RPBE//rev-vdW-DF2 gives CH₂CC(O)O/Ir(100) (remark: the same calculation in rev-vdW-DF2 missed its lab check) a formation energy E_f with respect to gaseous CH₄, H₂O and H₂ of 4.71 eV. DFT-r2SCAN gives a Si vacancy near the interface of SiO2 on 4H-SiC(1-100) (5.6 Å into the 4H-SiC from interface 2, at a site bonded to 4 C, Fermi level at the VBM of 4H-SiC, against Si) (remark: one site in one model; the defect moves or rebonds away from this site; not checked against measurements) a ΔEf, charge state +2 of 4.77 eV, a ΔEf, charge state +1 of 5.67 eV and a ΔEf, charge state 0 of 7.34 eV. optB88-vdW//rev-vdW-DF2 gives Cu(CF3C(O)CC(CF3)O)(hfac) adsorbed on Al/Cu-terminated η2-CuAl(001) (axes b < c < a) (hfac: hexafluoroacetylacetonate) (remark: the same calculation in rev-vdW-DF2 missed its lab check; some starts fell apart, so it may be short-lived) a formation energy relative to Cu(s), H₂O(g), CH₄(g), HF(g) and H₂(g) of 14.22 eV. DFT-HSE06 predicts that a-In-Ga-Zn-O (In:Ga:Zn = 2:3:1) containing an O_i defect (where, in charge state 0, a peroxide bond joins an O with 2.11 and 2.17 Å bonds to In and an O with 2.12 and 2.12 Å bonds to In, EF at the conduction band bottom, referenced to half the energy of O₂) (remark: a learned potential made the glass; not checked against measurements, and a related check on crystals missed; one site in one model; includes a lasting rearrangement of the glass) has a ΔEf (charge -2) of -1.32 eV. optB88-vdW//rev-vdW-DF2 gives CHCCHCC* on Al/Co-terminated CoAl(110) precovered with 4.4 O*/nm² (simulation cell of 0.91 nm² in the surface plane) (remark: the same calculation in rev-vdW-DF2 missed its lab check on clean surfaces; the layer rearranges into a lower form than its reference) a ΔE_form (ref. CH₄(g) and H₂(g)) of 6.61 eV and a change in E_ads with respect to the pristine surface (positive = less strongly bound) of 0.51 eV. DFT-HSE06 predicts that interstitial H at the interfaces of SiO₂ on both polar surfaces of Al₀.₂₅Ga₀.₇₅N (interface 2: N-polar Al₀.₂₅Ga₀.₇₅N (0001̄) vs. amorphous SiO₂, site 3.6 Å inside the SiO₂, bonded to 1 O when charged +1, to 1 Ga when charged -1, Fermi level at the Al₀.₂₅Ga₀.₇₅N valence-band top, with respect to H₂ molecules) (remark: one site in one model; includes a wider rearrangement of the stack; not checked against measurements) has a ΔEf, charge state -1 of 3.61 eV. rev-vdW-DF2 gives CH₃CH(CH)N/CoSi₂(110) with mixed Co/Si termination (remark: this method missed its lab check) a formation energy E_f with respect to gaseous CH₄, NH₃ and H₂ of 1.97 eV. RPBE//rev-vdW-DF2 gives SiH3SiHSiH3 adsorbed on Si-terminated IrSi(011) (axes b < a < c) precovered with 4.4 PF3 per nm² (simulation cell of 1.57 nm² in the surface plane) (remark: the same calculation in rev-vdW-DF2 missed its lab check on clean surfaces; an adsorbate has partly split) a ΔE_form (ref. SiH₄(g) and H₂(g)) of 1.34 eV. r2SCAN+rVV10//rev-vdW-DF2 predicts that Cp adsorbed on Al-terminated Ni2Al3(10-11) (remark: the same calculation in rev-vdW-DF2 missed its lab check) has a ΔE_form (ref. CH₄(g) and H₂(g)) of 5.03 eV. DFT-HSE06 predicts that one H sitting in an O vacancy of amorphous In-W oxide having In:W = 5:1 (mean over 3 sites with 3 In around the site, Fermi level at the conduction band minimum, against ½O2 and ½H2) (remark: a learned potential made the glass; not checked against measurements; single trapped electrons weren't searched, and may be lower in hybrids; some of its traps are shallow in r2SCAN, and may ionise in a larger cell) has a ΔEf (charge -1) of 4.04 eV. r2SCAN+rVV10//rev-vdW-DF2 gives RuHCl(CO)₃/RuAl(110) with mixed Al/Ru termination (remark: the same calculation in rev-vdW-DF2 missed its lab check; the slab's lower magnetic state isn't used) a formation energy relative to Ru(s), CH₄(g), H₂O(g), HCl(g) and H₂(g) of 1.74 eV. optB88-vdW//rev-vdW-DF2 predicts that HCOO adsorbed on the (0001) surface of ruthenium precovered with 2.9 tmm per nm² (1.02 nm² cell, tmm: trimethylenemethane) (remark: the same calculation in rev-vdW-DF2 missed its lab check on clean surfaces) has a formation energy E_f with respect to gaseous H₂O, CH₄ and H₂ of 0.82 eV and a change in E_ads with respect to the pristine surface (positive = less strongly bound) of 0.29 eV.